Calculated properties

Au3Zn (R2) by r²SCAN => mass density 16.39 g/cm³, energy relative to the most stable decomposition products -19 meV per atom, crystal binding energy relative to isolated atoms 3.08 eV/atom, DOS(E_F) 0.19 per eV per atom
Zr3O2 (space group #167) by r²SCAN => mass density 7.06 g/cm³, energy relative to the most stable decomposition products 64 meV per atom, crystal binding energy relative to isolated atoms 6.84 eV/atom, DOS(E_F) 0.16 per eV per atom
orthorhombic PtSi (space group Pnma) by LDA => mass density 12.65 g/cm³, energy relative to the most stable decomposition products -44 meV per atom, DOS(E_F) 0.23 per eV per atom [experiment: density = 12.4 g/cm³ (300 K)]
BaSiSe3 (space group #12) by r2SCAN+rVV10 => mass density 4.72 g/cm³, energy relative to the most stable decomposition products 22 meV per atom, crystal binding energy relative to isolated atoms 4.36 eV/atom
Bi2O2(SO3) (space group #39) by r2SCAN+rVV10 => mass density 7.19 g/cm³, energy relative to the most stable decomposition products 86 meV per atom, crystal binding energy relative to isolated atoms 4.20 eV/atom
AgCuI2 (space group #122) by r²SCAN => mass density 5.67 g/cm³, energy relative to the most stable decomposition products 16 meV per atom, crystal binding energy relative to isolated atoms 2.57 eV/atom
La7InNb24O72 (space group #1) by r²SCAN => mass density 5.12 g/cm³, energy relative to the most stable decomposition products 36 meV per atom, crystal binding energy relative to isolated atoms 6.79 eV/atom
ZnGeAsP (space group #24) by r²SCAN => mass density 4.78 g/cm³, energy relative to the most stable decomposition products 7 meV per atom, crystal binding energy relative to isolated atoms 3.15 eV/atom
ZnBeTe2 (space group #115) by r²SCAN => mass density 5.36 g/cm³, energy relative to the most stable decomposition products 19 meV per atom, crystal binding energy relative to isolated atoms 2.95 eV/atom
YCu8Ga7O16 (space group #12) by PBEsol => mass density 6.12 g/cm³, energy relative to the most stable decomposition products 45 meV per atom
rock-salt HfN by r2SCAN+rVV10 => mass density 13.89 g/cm³, energy relative to the most stable decomposition products 38 meV per atom, crystal binding energy relative to isolated atoms 7.71 eV/atom, DOS(E_F) 0.30 per eV per atom [experiment: density = 13840 kg/m³, cohesive energy = 371 kcal/mol]
CaHgO2 (space group #166) by r²SCAN => mass density 6.56 g/cm³, energy relative to the most stable decomposition products -110 meV per atom, crystal binding energy relative to isolated atoms 3.98 eV/atom